We ran hybrid DFT (HSE06) on Pr1 S6 Y3 (space group P2_1/m) (temperature: 300) and found that its lattice thermal conductivity in its best direction at 300 K by the Boltzmann equation in HSE06 is 4.56 W/(m K), its mean lattice thermal conductivity with one isotope of each element at 300 K by the Boltzmann equation in HSE06 is 3.43 W/(m K), its share of the heat-carrying phonons' scattering that is by four-phonon collisions at 300 K by the Boltzmann equation in HSE06 is 4.0 %, its free path beyond which half of the heat is carried at 300 K by the Boltzmann equation in HSE06 is 33.9 nm, its lattice thermal conductivity along a at 300 K by the Boltzmann equation in HSE06 is 2.43 W/(m K) and its lattice thermal conductivity along b at 300 K by the Boltzmann equation in HSE06 is 4.56 W/(m K). When zinc-blende CaTe (temperature: 300) is calculated with hybrid DFT (HSE06), the lattice thermal conductivity in its best direction at 300 K by the Boltzmann equation in HSE06 is 4.40 W/(m K), the mean lattice thermal conductivity with one isotope of each element at 300 K by the Boltzmann equation in HSE06 is 4.47 W/(m K), the share of the heat-carrying phonons' scattering that is by four-phonon collisions at 300 K by the Boltzmann equation in HSE06 is 19.1 %, the free path beyond which half of the heat is carried at 300 K by the Boltzmann equation in HSE06 is 28.8 nm, the lattice thermal conductivity along a at 300 K by the Boltzmann equation in HSE06 is 4.40 W/(m K) and the lattice thermal conductivity along b at 300 K by the Boltzmann equation in HSE06 is 4.40 W/(m K). When LaGaTe2 (space group P21/m) is calculated with hybrid DFT (HSE06), the lattice thermal conductivity in its best direction at 300 K by the Boltzmann equation in HSE06 is 1.26 W/(m K). We ran hybrid DFT (HSE06) on La2 O5 Sr2 (space group Cmce) (temperature: 300) and found that its lattice thermal conductivity in its best direction at 300 K by the Boltzmann equation in HSE06 is 2.09 W/(m K), its mean lattice thermal conductivity with one isotope of each element at 300 K by the Boltzmann equation in HSE06 is 1.94 W/(m K), its share of the heat-carrying phonons' scattering that is by four-phonon collisions at 300 K by the Boltzmann equation in HSE06 is 12.9 %, its free path beyond which half of the heat is carried at 300 K by the Boltzmann equation in HSE06 is 7.2 nm, its lattice thermal conductivity along a at 300 K by the Boltzmann equation in HSE06 is 2.09 W/(m K) and its lattice thermal conductivity along b at 300 K by the Boltzmann equation in HSE06 is 1.68 W/(m K). We ran hybrid DFT (HSE06) on Ag1 Hf1 Rb1 Te3 (space group P2_1/m) and found that its lattice thermal conductivity in its best direction at 300 K by the Boltzmann equation in HSE06 is 1.32 W/(m K) and its rise in the lattice thermal conductivity in HSE06 at 300 K with one isotope of each element is 0.24 %. When As2 O9 Zr2 (space group C2/m) is calculated with hybrid DFT (HSE06), the lattice thermal conductivity in its best direction at 300 K by the Boltzmann equation in HSE06 is 6.90 W/(m K). When BiS2 (space group C2/m) (temperature: 300) is calculated with HSE06+D3, the lattice thermal conductivity in its best direction at 300 K by the Boltzmann equation in HSE06 is 2.27 W/(m K), the mean lattice thermal conductivity with one isotope of each element at 300 K by the Boltzmann equation in HSE06 is 1.65 W/(m K), the share of the heat-carrying phonons' scattering that is by four-phonon collisions at 300 K by the Boltzmann equation in HSE06 is 10.9 %, the free path beyond which half of the heat is carried at 300 K by the Boltzmann equation in HSE06 is 21.6 nm, the lattice thermal conductivity along a at 300 K by the Boltzmann equation in HSE06 is 1.70 W/(m K) and the lattice thermal conductivity along b at 300 K by the Boltzmann equation in HSE06 is 2.27 W/(m K). When BaZnGeSe4 (space group Ama2) (temperature: 300, grain: 20) is calculated with hybrid DFT (HSE06), the lattice thermal conductivity in its best direction at 300 K by the Boltzmann equation in HSE06 is 1.90 W/(m K), the mean lattice thermal conductivity with one isotope of each element at 300 K by the Boltzmann equation in HSE06 is 1.60 W/(m K), the share of the heat-carrying phonons' scattering that is by four-phonon collisions at 300 K by the Boltzmann equation in HSE06 is 6.3 %, the free path beyond which half of the heat is carried at 300 K by the Boltzmann equation in HSE06 is 31.6 nm, the lattice thermal conductivity along a at 300 K by the Boltzmann equation in HSE06 is 1.06 W/(m K) and the lattice thermal conductivity along b at 300 K by the Boltzmann equation in HSE06 is 1.90 W/(m K). When Ag1 In1 Mg2 S4 (space group Cm) is calculated with hybrid DFT (HSE06), the lattice thermal conductivity in its best direction at 300 K by the Boltzmann equation in HSE06 is 3.28 W/(m K). When As4 Cd1 Ga4 Se1 (space group R3m) (temperature: 300) is calculated with hybrid DFT (HSE06), the lattice thermal conductivity in its best direction at 300 K by the Boltzmann equation in HSE06 is 15.42 W/(m K), the mean lattice thermal conductivity with one isotope of each element at 300 K by the Boltzmann equation in HSE06 is 12.82 W/(m K), the share of the heat-carrying phonons' scattering that is by four-phonon collisions at 300 K by the Boltzmann equation in HSE06 is 12.3 %, the free path beyond which half of the heat is carried at 300 K by the Boltzmann equation in HSE06 is 66.6 nm, the lattice thermal conductivity along a at 300 K by the Boltzmann equation in HSE06 is 15.42 W/(m K) and the lattice thermal conductivity along b at 300 K by the Boltzmann equation in HSE06 is 15.42 W/(m K). When Sc7In3N2 (space group I4/mmm) (temperature: 300) is calculated with hybrid DFT (HSE06) (remark: without scattering by electrons; metallic, and in good metals electrons carry most of the heat; the lattice part leaves out scattering by electrons, so may be too high), the lattice thermal conductivity in its best direction at 300 K by the Boltzmann equation in HSE06 is 12.32 W/(m K), the mean lattice thermal conductivity with one isotope of each element at 300 K by the Boltzmann equation in HSE06 is 9.22 W/(m K), the lattice thermal conductivity along a at 300 K by the Boltzmann equation in HSE06 is 12.32 W/(m K), the lattice thermal conductivity along b at 300 K by the Boltzmann equation in HSE06 is 12.32 W/(m K) and the lattice thermal conductivity along c at 300 K by the Boltzmann equation in HSE06 is 2.97 W/(m K). We ran hybrid DFT (HSE06) on P4 Ru1 (space group C222_1) (temperature: 300) and found that its lattice thermal conductivity in its best direction at 300 K by the Boltzmann equation in HSE06 is 42.19 W/(m K), its mean lattice thermal conductivity with one isotope of each element at 300 K by the Boltzmann equation in HSE06 is 38.32 W/(m K), its share of the heat-carrying phonons' scattering that is by four-phonon collisions at 300 K by the Boltzmann equation in HSE06 is 1.6 %, its free path beyond which half of the heat is carried at 300 K by the Boltzmann equation in HSE06 is 122.6 nm, its lattice thermal conductivity along a at 300 K by the Boltzmann equation in HSE06 is 42.19 W/(m K) and its lattice thermal conductivity along b at 300 K by the Boltzmann equation in HSE06 is 37.00 W/(m K).